Calculated properties

Mg5SeS4 (I-4m2) (temperature: 300, grain: 20) was studied in Boltzmann equation in PET-MAD, on a structure that the potential relaxed and DFT didn't, where its relative weight of the Wigner coherence term in κ_lat at room temperature (BTE with an ML interatomic potential) equals 0.77 %, its relative contribution of four-phonon processes to the scattering of heat-carrying modes at room temperature, from the Boltzmann transport equation with a machine-learned potential equals 9.7 %, its phonon MFP at 50% of cumulative κ_L at room temperature from the Boltzmann transport equation with an MLIP equals 57.7 nm, its phonon thermal conductivity along a at room temperature from the BTE with MLIP force constants equals 23.10 W/m·K, its phononic thermal conductivity κ_ph parallel to the crystallographic b axis at room temperature from the BTE with a machine learning potential (MLP) equals 23.10 W/m·K and its c-axis phonon thermal conductivity κ_ph at room temperature (Boltzmann transport equation, MLFF) equals 12.32 W/m·K.